| Crystal | System | Functional | Remark | log10 of the reaction rate per free site in s⁻¹ from the gas at 1 Torr and 400 °C | log10 of the reaction rate per free site in s⁻¹ from the gas at 1 Torr and 600 °C | log10 of the reaction rate per free site in s⁻¹ from the gas at 1 Torr and 800 °C | log10 of the reaction rate per free site in s⁻¹ from the gas at 1 Torr and 1000 °C | log10 k_ads→TS (k in s⁻¹) at 400 °C | log10 k_ads→TS (k in s⁻¹) at 600 °C |
|---|---|---|---|---|---|---|---|---|---|
| clean Si(111)-(2×2) adatom reconstruction | reaction SiH4(g) → SiH3* + H* (dissociative adsorption; SiH3 goes to the Si rest atom and H to the Si adatom) at an adatom and the nearest rest atom (bare Si and bare Si), 1.54 nm² slab cell | transition-state theory on r2SCAN+rVV10 | this method missed its lab check on barriers | -0.3 | 0.6 | 1.3 | 1.7 | 6.1 | 7.3 |